Simulation summary

- CuCdAlS3 in Cm: TASK mean electron mass 0.27 electron masses
- W2S3Te in Imm2: rVV10 bulk modulus 51 GPa
- Sn2Ge4Si3C3 in Cm: PBEsol+D3 calculated band gap 0.00 eV
- BiGaO3 in R3c: DFT (LDA) calculated smallest direct gap 3.239 eV
- Ga2PBi in P-4m2: DFT (PBEsol) (remark: doubtful: two programs disagree under PBEsol) lattice thermal conductivity across the c axis at 300 K 10.02 W/(m K)
- BiInSb2S6 in Imm2: DFT (PBEsol) energy of formation -0.10 eV per atom
- CaGaInS4 in P4/nbm: LMBJ calculated smallest direct gap 3.420 eV
- HfZrNbTe6 in P3m1, -1.6% biaxial strain in the (0001) plane: r2SCAN+rVV10 strain normal to the (0001) plane 0.992 %
- CuZnAs in P63mc, +1.6% biaxial strain in the (11-20) plane: hybrid DFT (HSE06) lowest optical phonon at the zone centre (negative if imaginary) 39.74 cm⁻¹
- LaYPdZn in F-43m: SOGGA bulk modulus 74 GPa
- Sr2SnTe3Se in Ama2: N12 mean electron mass 0.40 electron masses
- Lu4O4H3F in Pm: DFT (r2SCAN) hole mass (harmonic mean over directions) 0.866 m_e, highest zone-centre vibration of the computed cell 1136 cm⁻¹, energy of mixing from LuOH and LuOF in the R-3m structure 8.367 meV/atom
- Sb4AlN5 in I-4m2: DFT (PBEsol) calculated band gap 0.00 eV
- Ni2TiAl in Fm-3m: SCAN+rVV10 density of states within about 0.2 eV of the Fermi level 0.788 states/eV per atom, mean Fermi velocity 3.399 10⁵ m/s
- TiIrCu in Cmcm: DFT (PBEsol) volume 13.7 Å³ per atom
- ZrCdGa2 in P4/mmm: vdW-DF2 density of states within about 0.2 eV of the Fermi level 0.366 states/eV per atom
- YAlCl6 in C2: TASK (remark: doubtful) hole mass (harmonic mean over directions) 4.096 m_e
- MgScNi4 in F-43m: DFT (r2SCAN) density of states within about 0.4 eV of the Fermi level 0.793 states/eV per atom
- CaVO2H in P4/mmm: SOGGA (remark: not the ground state; doubtful; without LO-TO splitting) top optical phonon 1747 cm⁻¹
- CdSiF6 in R-3: DFT (PBEsol) shear modulus (Hill average) 21.19 GPa, Young's modulus (Hill average) 48.19 GPa, elastic constant C11 45.24 GPa, elastic constant C12 -6.32 GPa, elastic constant C13 20.15 GPa
- LiCaCoH6 in F-43m, +1% biaxial strain in the (110) plane: DFT (r2SCAN) (remark: without LO-TO splitting) top optical phonon 1900 cm⁻¹
- Cs2SrCd2S4 in C2/m, on the lattice of Cs2SrZn2S4: hybrid DFT (HSE06) calculated band gap 3.06 eV
- Nb3Mo5 in Im-3m: PET-OMAD-S (machine-learned potential) shear modulus (Hill average) 70.20 GPa, Young's modulus (Hill average) 190.1 GPa, elastic constant C11 360.4 GPa, elastic constant C12 145.4 GPa, elastic constant C44 52.44 GPa, Poisson's ratio (Hill average) 0.354
- Co2LiSn in Fm-3m: PET-OMat-S (machine-learned potential) volume 13.2 Å³ per atom